First-principles data

| Crystal | Space group | System | Method | Remark | Result |
|---|---|---|---|---|---|
| NO(ads) on Rh(111) | - | periodic surface cell of 1.01 square nanometres | rev-vdW-DF2 | - | electron work function at a surface coverage of 7.9 nm⁻² 6.42 eV; average Bader charge per adsorbate at a coverage of 7.9 nm⁻² -0.40 e; electron work function at a surface coverage of 9.9 nm⁻² 6.42 eV; average Bader charge per adsorbate at a coverage of 9.9 nm⁻² -0.38 e; electron work function at a surface coverage of 11.9 nm⁻² 5.91 eV; average Bader charge per adsorbate at a coverage of 11.9 nm⁻² -0.34 e |
| layer of B adatoms on the (111) surface of Ni | - | periodic surface cell of 0.85 square nanometres | rev-vdW-DF2 | lies above a mixture of thinner and denser layers in rev-vdW-DF2 | electron work function at a surface coverage of 16.5 nm⁻² 5.18 eV; average Bader charge per adsorbate at a coverage of 16.5 nm⁻² -0.04 e; electron work function at a surface coverage of 18.9 nm⁻² 5.47 eV; average Bader charge per adsorbate at a coverage of 18.9 nm⁻² -0.02 e |
| initially bare Mo(110), after adsorbing 3.6 Cl per nm² | - | 0.84 nm² cell | rev-vdW-DF2//r2SCAN+rVV10 | r2SCAN+rVV10 missed its lab check on level shifts | Φ 4.67 eV; modification-induced work function change, ΔΦ -0.11 eV |
| atomic Ru adlayer on Al-terminated RuAl(100) | - | periodic surface cell of 1.07 square nanometres | rev-vdW-DF2 | at best metastable in rev-vdW-DF2 | electron work function at a surface coverage of 22.3 nm⁻² 5.10 eV; average Bader charge per adsorbate at a coverage of 22.3 nm⁻² -0.37 e |
| an adlayer of atomic N on Al/Ir-terminated IrAl(110) | - | 1.02 nm² cell | rev-vdW-DF2 | - | electron work function at a surface coverage of 1.0 nm⁻² 5.14 eV; average Bader charge per adsorbate at a coverage of 1.0 nm⁻² -1.67 e; electron work function at a surface coverage of 3.9 nm⁻² 5.21 eV; average Bader charge per adsorbate at a coverage of 3.9 nm⁻² -1.68 e |
| Pd(100) substrate with a pseudomorphic Al coating | - | 1 ML film | r2SCAN+rVV10 | the slab's magnetism may be an artefact | WF 4.61 eV; nearest-neighbour distance between first-layer atoms and substrate Pd atoms 2.54 Å; Bader charge per atom in the first layer 1.25 e; abs(μ_spin) per atom (Hirshfeld, top layer) 0.01 Bohr magnetons |
| an adlayer of SiH on Si-terminated IrSi(011) (axes b < a < c) | - | 1.57 nm² cell | rev-vdW-DF2 | - | electron work function at a surface coverage of 6.4 nm⁻² 4.46 eV; average Bader charge per adsorbate at a coverage of 6.4 nm⁻² 0.39 e; electron work function at a surface coverage of 7.6 nm⁻² 4.46 eV; average Bader charge per adsorbate at a coverage of 7.6 nm⁻² 0.34 e; electron work function at a surface coverage of 12.7 nm⁻² 4.59 eV; average Bader charge per adsorbate at a coverage of 12.7 nm⁻² 0.19 e |
| layer of N adatoms on the Si-terminated TiSi(210) surface (b < c < a setting) | - | periodic surface cell of 0.97 square nanometres | rev-vdW-DF2 | - | electron work function at a surface coverage of 1.0 nm⁻² 4.75 eV; average Bader charge per adsorbate at a coverage of 1.0 nm⁻² -1.70 e; electron work function at a surface coverage of 4.1 nm⁻² 5.11 eV; average Bader charge per adsorbate at a coverage of 4.1 nm⁻² -1.69 e; electron work function at a surface coverage of 6.2 nm⁻² 5.32 eV; average Bader charge per adsorbate at a coverage of 6.2 nm⁻² -1.71 e |
| Al | Fm-3m | free-standing 0.55 nm diameter [100] nanowire, 6 atoms per repeat | RPBE on rescaled r2SCAN geometries | this method missed its lab check on elements' work functions; partly reconstructed from the ideal cut | work function Φ 3.71 eV |
| epitaxial Fe film lattice-matched in plane to fcc Co(110) | - | 1 ML film | r2SCAN+rVV10 | - | WF 3.85 eV; nearest-neighbour distance between first-layer atoms and substrate Co atoms 2.41 Å; Bader charge per atom in the first layer 0.20 e; abs(μ_spin) per atom (Hirshfeld, top layer) 3.21 Bohr magnetons; surface-layer d-band centre with respect to the Fermi level -1.69 eV |
| Ru | P63/mmc | free-standing 0.94 nm diameter [2-1-10] nanowire, 14 atoms per repeat | PBEsol on rescaled r2SCAN geometries | this method missed its lab check on elements' work functions | work function Φ 4.74 eV |
| SiH adlayer on the Mo/Si-terminated (110) surface of tetragonal MoSi2 | - | periodic surface cell of 1.25 square nanometres | rev-vdW-DF2 | - | electron work function at a surface coverage of 8.0 nm⁻² 4.51 eV; average Bader charge per adsorbate at a coverage of 8.0 nm⁻² -0.07 e; electron work function at a surface coverage of 12.0 nm⁻² 4.64 eV; average Bader charge per adsorbate at a coverage of 12.0 nm⁻² -0.04 e; electron work function at a surface coverage of 12.8 nm⁻² 4.70 eV; average Bader charge per adsorbate at a coverage of 12.8 nm⁻² -0.05 e |
| one Sr atom on suspended graphene with a tetravacancy of one C and its three nearest neighbours, mono-H-terminated at all 6 rim atoms | - | adsorbed state, 74-atom supercell of the sheet | r2SCAN+rVV10 | - | vacuum level on the atom's side minus Fermi level 3.40 eV |
| Al/Ni-terminated NiAl(110) bearing a Me-amd adlayer | - | 1.64 nm² cell, Me-amd: N,N'-dimethylacetamidinate | rev-vdW-DF2 | - | electron work function at a surface coverage of 2.4 nm⁻² 2.75 eV; average Bader charge per adsorbate at a coverage of 2.4 nm⁻² -0.94 e; electron work function at a surface coverage of 3.0 nm⁻² 2.57 eV; average Bader charge per adsorbate at a coverage of 3.0 nm⁻² -0.88 e; electron work function at a surface coverage of 3.7 nm⁻² 2.36 eV; average Bader charge per adsorbate at a coverage of 3.7 nm⁻² -0.89 e |
| an adlayer of atomic I on W(110) | - | 1.14 nm² cell | rev-vdW-DF2 | - | electron work function at a surface coverage of 3.5 nm⁻² 4.10 eV; average Bader charge per adsorbate at a coverage of 3.5 nm⁻² -0.38 e; electron work function at a surface coverage of 4.4 nm⁻² 4.06 eV; average Bader charge per adsorbate at a coverage of 4.4 nm⁻² -0.37 e; electron work function at a surface coverage of 5.3 nm⁻² 4.03 eV; average Bader charge per adsorbate at a coverage of 5.3 nm⁻² -0.37 e |
| acac-covered CoSi2(110) with Co/Si termination | - | 1.21 nm² cell, acac: acetylacetonate | rev-vdW-DF2 | the surface itself rearranges; at best metastable in rev-vdW-DF2; a forced packing, past saturation | electron work function at a surface coverage of 5.8 nm⁻² 4.39 eV; average Bader charge per adsorbate at a coverage of 5.8 nm⁻² -1.00 e |